Simulation summary

C8H6N2O2Te4 in P-1, (010) biaxial strain, ε = +2% by rVV10 => density of states within about 0.4 eV of the Fermi level 0.112 states/eV per atom, energy relative to the unstrained cell 0.926 meV/atom, mean in-plane stress, positive in tension 0.468 GPa
Co6TaZrSc4 in I4/mmm by AM05 => density of states within about 0.4 eV of the Fermi level 0.807 states/eV per atom, spin polarisation near the Fermi level 6.40 %, largest spin moment on one atom 0.609 μB
PtPdV in Pmmn by HSE06 hybrid DFT => density of states within about 0.4 eV of the Fermi level 0.560 states/eV per atom
Bi2SbS4 in Imma, +2% uniaxial strain along [100] by BEEF-vdW => density of states within about 0.4 eV of the Fermi level 0.354 states/eV per atom
GaCo5 in Cmmm, nonmagnetic calculation by WC => density of states within about 0.4 eV of the Fermi level 1.867 states/eV per atom
Co5Ta in Cmmm, (100)-layered antiferromagnetic order by DFT (PBEsol) => density of states within about 0.4 eV of the Fermi level 1.617 states/eV per atom, largest spin moment on one atom 0.000 μB, energy relative to the ferromagnetic start 41.68 meV per Co atom
Sn2FeBa3O9 in P-3m1, under 2.5 GPa by LDA+U => density of states within about 0.4 eV of the Fermi level 0.326 states/eV per atom, spin polarisation near the Fermi level 27.52 %, largest spin moment on one atom 3.818 μB
Al4Ni2CoFeIr4Zr4 in I-42m by DFT (PBEsol) => density of states within about 0.4 eV of the Fermi level 0.517 states/eV per atom, spin polarisation near the Fermi level 19.24 %, largest spin moment on one atom 1.001 μB
Ir3CuZn4 in Fmmm by WC => density of states within about 0.4 eV of the Fermi level 0.429 states/eV per atom
GaAl6P6Sb in R3m by DFT-LDA => density of states within about 0.4 eV of the Fermi level 0.055 states/eV per atom
Te3As4 in R-3m, -3% uniaxial strain along [0001] by r²SCAN+D3(BJ) (remark: doubtful: the k-mesh, or the interpolation on it, may be too coarse) => density of states within about 0.4 eV of the Fermi level 0.176 states/eV per atom
Zr6GeSb2 in P-62m, P-62m configuration, 50% heteroatomic pairs by DFT (PBEsol) => density of states within about 0.4 eV of the Fermi level 0.614 states/eV per atom
InCuPtHf in P4_222 by DFT (PBEsol) => density of states within about 0.4 eV of the Fermi level 0.494 states/eV per atom, energy relative to the F-43m order 125.9 meV/atom
Al6Ni4PtIr in I4mm by MS2 => density of states within about 0.4 eV of the Fermi level 0.426 states/eV per atom
MnFeCo3Ni3 in C2/m by DFT (PBEsol) => density of states within about 0.4 eV of the Fermi level 1.216 states/eV per atom, spin polarisation near the Fermi level -6.32 %, largest spin moment on one atom 2.703 μB
SnHf4C3 in P6_3/mmc by TASK => density of states within about 0.4 eV of the Fermi level 0.222 states/eV per atom
NiCo3Ta2Si6 in R3m, under 6 GPa by vdW-DF-C09 => density of states within about 0.4 eV of the Fermi level 0.346 states/eV per atom
SnMnSe4 in P2/m, moments alternating up-down-up-down by HSE06 hybrid DFT => density of states within about 0.4 eV of the Fermi level 0.164 states/eV per atom, largest spin moment on one atom 3.671 μB
Pt5SSe8Te in P3m1, (0001) biaxial strain, ε = -1% by rev-vdW-DF2 (remark: doubtful) => density of states within about 0.4 eV of the Fermi level 0.324 states/eV per atom
LaCoNb2O7Br in P4/mmm, +1.5% biaxial strain in the (001) plane by r2SCAN meta-GGA => density of states within about 0.4 eV of the Fermi level 0.245 states/eV per atom, spin polarisation near the Fermi level -94.82 %, largest spin moment on one atom 2.640 μB, energy relative to the unstrained cell 4.178 meV/atom, mean in-plane stress, positive in tension 3.162 GPa
NiPt2Mg in P4/mmm, (001)-layered antiferromagnetic order by r2SCAN meta-GGA => density of states within about 0.4 eV of the Fermi level 0.725 states/eV per atom, largest spin moment on one atom 0.874 μB
Pd8Pt4TaZr3 in I4/mmm by r2SCAN meta-GGA => density of states within about 0.4 eV of the Fermi level 0.753 states/eV per atom
Hg2CdCo6Si3 in Cmmm by EV93 => density of states within about 0.4 eV of the Fermi level 0.683 states/eV per atom
Mg7Pd3 in Im-3m, in the unit cell of Pd3In7 by DFT (PBEsol) (remark: doubtful) => density of states within about 0.4 eV of the Fermi level 0.391 states/eV per atom
PdCo3Te8 in C2/m, ε_[010] = -0.8%, uniaxial by WC => density of states within about 0.4 eV of the Fermi level 0.588 states/eV per atom
Cu12NbTi2 in I4/m, under 10 GPa by DFT (PBEsol) => density of states within about 0.4 eV of the Fermi level 0.542 states/eV per atom
Mo4Se6TeS in P1 by mBEEF => density of states within about 0.4 eV of the Fermi level 0.233 states/eV per atom
ScCoBC in Pmc21 by r2SCAN meta-GGA => density of states within about 0.4 eV of the Fermi level 0.561 states/eV per atom
Ag2Sb2MnSe6 in C2/m, on the lattice of Ag2Sb2MnS6 by MS0 => density of states within about 0.4 eV of the Fermi level 0.326 states/eV per atom, spin polarisation near the Fermi level 37.05 %, largest spin moment on one atom 4.103 μB
Sb3Ga3N5As in P3m1, (0001) biaxial strain, ε = +1% by HSE06+D3(BJ) => density of states within about 0.4 eV of the Fermi level 0.153 states/eV per atom
Al3RuNb2 in P6_3/mmc by mBEEF => density of states within about 0.4 eV of the Fermi level 0.626 states/eV per atom
InRh2Fe in Fm-3m by DFT-LDA => density of states within about 0.4 eV of the Fermi level 1.071 states/eV per atom, spin polarisation near the Fermi level -76.44 %, largest spin moment on one atom 3.081 μB, magnetocrystalline anisotropy (positive for an easy axis) 0.000 meV/atom, magnetocrystalline anisotropy per volume (positive for an easy axis) 0.000 MJ/m³, orbital moment of the most magnetic element 0.130 μB